PET-OMat-S (machine-learned potential) run on GaIn4AsSb4 (Imm2, #44), (001) plane strained biaxially by +2.4% (remark: without LO-TO splitting) finished: highest-frequency Γ mode without LO–TO splitting = 187 cm⁻¹
PBEsol run on CaMnF6 (R-3) (remark: doubtful: two programs disagree under PBEsol) finished: atomic volume = 14.7 Å3/atom
r2SCAN+D3(BJ) run on Nb2SeS3 (P-3m1) finished: formation energy = -1.18 eV/atom
PBEsol run on Cu2CaSi2N (I4/mmm, #139) (remark: without LO-TO splitting) finished: highest-frequency Γ mode without LO–TO splitting = 987 cm⁻¹
PET-OMat-S (machine-learned potential) run on RhPdAs (F-43m) finished: K_0 = 149 GPa
r2SCAN run on yttrium niobate (YNbO4) (I4_1/amd, #141) finished: static ε_r = 12.6
PET-OMat-S (machine-learned potential) run on RbZnAs (P63/mmc) finished: atomic volume = 29.6 Å3/atom
BEEF-vdW run on Au4Rb6BrCl (I4/mmm, #139) finished: lowest zone-center optical phonon frequency (negative if imaginary) = 17.30 cm⁻¹
SevenNet-0 (machine-learned potential) run on ScY2MgN (P4/mmm, #123) finished: stiffness matrix element C44 = 24.09 GPa, Poisson's ratio from the Hill-averaged bulk and shear moduli = 0.352, longitudinal sound velocity v_l (polycrystalline) = 5.863 km/s, polycrystalline shear wave velocity = 2.805 km/s, Debye temperature from elastic wave velocities = 337.3 K
PBEsol+DMFT run on LiFeCl6 (P-1) finished: maximum long-time d-shell magnetic moment in the paramagnetic phase = 3.170 Bohr magnetons, largest instantaneous d-electron local moment = 3.407 Bohr magnetons
PET-OMat-S (machine-learned potential) run on Co2RuScC (P4/mmm, #123), (001) plane strained biaxially by +1% finished: atomic volume = 12.1 Å3/atom
r2SCAN+D3(BJ)-ATM run on L11 PdAg (R-3m) finished: D(E) averaged from about 0.2 eV below to about 0.2 eV above E_F = 0.443 states/eV per atom, Fermi velocity averaged over the Fermi surface = 6.869 10⁵ m/s, Drude plasma energy ħω_p averaged over directions = 6.491 eV, basal-plane Drude plasma energy ħω_p = 6.667 eV, unscreened plasma frequency along c = 6.123 eV, product of resistivity and electron mean free path, averaged over directions = 9.397 10⁻¹⁶ Ω m²